First-principles data

Task: estimate the r2SCAN result for a neutral La vacancy in LaAu2Zn2 (space group I4/mmm, no. 139) (25 atoms per supercell).
Answer: DOS near E_F (about ±0.4 eV) 0.520 states/eV per atom

Task: estimate the HSE06 result for the (001) surface of Ta2Cr (space group I4/mmm) (9.7 Å film).
Answer: DOS near E_F (about ±0.2 eV) 0.378 states/eV per atom

Q: What does PBEsol give for the (10-10) surface of Sr2YS3 (space group P-3m1, no. 164) (10.5 Å slab)?
A: The γ_surf is 1.00 J m-2.

Q: What does r2SCAN give for Au substituting for Pt in HfCoPt2 (space group P4/mmm) (6.25% Au)?
A: The DOS near E_F (about ±0.4 eV) is 0.370 states/eV per atom, the spin polarization near the Fermi level is -63.96 %, the total spin magnetic moment of the cell is 6.464 Bohr magnetons and the largest atomic spin magnetic moment is 1.154 Bohr magnetons.